Calculated properties

WO3 [Pm-3m] (+1.5% uniaxial strain along [111]) was studied in PBE, where its softest optical mode frequency at q = 0 (negative if unstable) equals -302.9 cm^-1.
Within PBEsol0, Rb4SnO4 [P-1] (+3% uniaxial strain along [100]) is found to have a calculated E_g of 4.3 eV.
tetragonal lithium lanthanum double tungstate [No. 82] was studied in PBE, where its calculated E_g equals 4.1 eV.
orthorhombic TaNb3N4 [No. 25] ((001) plane strained biaxially by +3%) was studied in PET-OMat-S (machine-learned potential), where its softest optical mode frequency at q = 0 (negative if unstable) equals 154.9 cm^-1.